DFT results

- Ba2Br2CN2 (space group C2/m), temperature: 300: r2SCAN max. principal κ_L (300 K, BTE, r2SCAN) 2.55 W m⁻¹ K⁻¹, lattice contribution to the thermal conductivity along the least conducting axis at room temperature, calculated by solving the BTE with the r²SCAN functional 1.94 W m⁻¹ K⁻¹, r2SCAN Boltzmann-transport lattice thermal conductivity anisotropy (highest/lowest direction) at room temperature 1.31, isotopically pure average lattice thermal conductivity at room temperature (r2SCAN, BTE) 2.19 W m⁻¹ K⁻¹, r2SCAN average phonon linewidth-to-frequency ratio at room temperature 3.2 %, r2SCAN coherence fraction κ_C/(κ_P + κ_C) at room temperature 6 %
- NiSi4 (space group R3m): PBEsol average volume per atom 16 Å³ per atom
- Bi2SrTe4 (space group R-3m): r²SCAN+rVV10 E_f -0.7 eV per atom
- GeLi2Pd (space group Fm-3m): r2SCAN slope of wavenumber versus pressure for the highest mode at the Brillouin zone centre 8.24 cm⁻¹ per GPa, mode Grüneisen parameter of the highest-frequency zone-center phonon 1.33, pressure-induced shift rate of the highest-frequency Raman peak 8.24 cm⁻¹ per GPa, γ_min for Γ-point modes with ω > 50 cm⁻¹ 1.33, hydrostatic bulk modulus 69 GPa
- AsOsZr (space group P-62m): r2SCAN E_f -0.7 eV per atom
- F6Pb2Sn (space group Cmcm): r²SCAN+rVV10 (remark: without LO-TO splitting) highest-frequency Γ mode without LO–TO splitting 401 cm⁻¹
- AuCl4LiZn (space group P2): r²SCAN+rVV10 E_f -1.2 eV per atom
- TlCl (space group Pm-3m): HSE06 calculated minimum direct band gap 2.73 eV, calculated electronic band gap E_g with SOC included 2.22 eV [observed: smallest direct gap 3.41 eV (CsCl structure, 4.2 K, X6+ to X6-), band gap 3.2 eV (cubic)]